DFT results

- SrMg6Zn4 [P-6m2], neutral Mg interstitial (Mg_i), 33-atom cell, μi = μi(pure element): PET-OMAD-S (machine-learned potential) ΔEf 1.5 eV
- (100)-oriented InGaNSb surface [Pmn2_1], 5.7 Å thick film: GAM ionization potential (IP) 4.8 eV
- A15 Ti3Ir [Pm-3n], Pd substituting for Ti, 1 in 24: r2SCAN-L (remark: doubtful: it includes the strain energy of another functional's geometry) substitutional energy -0.6 eV
- (11-20)-oriented ordered Ba0.5Sr0.5CuSi surface [P-3m1], 8.2 Å thick film: SG4 E_vac − EF 3.0 eV
- MgGa3 [Pm-3m], Pb substitutional on Ga (Pb_Ga), 1 of 24 replaced: N12 (remark: doubtful: it includes the strain energy of another functional's geometry) substitutional energy 0.8 eV
- Ta3MoS6Se2 [Imm2], Bi substitutional on Ta (Bi_Ta) (next to 4 S and 2 Se), 1 of 6 replaced: rVV10 substitutional energy 4.7 eV
- (110)-oriented TaNb2W3 surface [P4/mmm], 6.8 Å thick film: HISS+SOC E_vac − EF 4.9 eV
- MgCd2O3 [Cc], (010) surface, 10.4 Å film: HSE E_surf 1.0 J m-2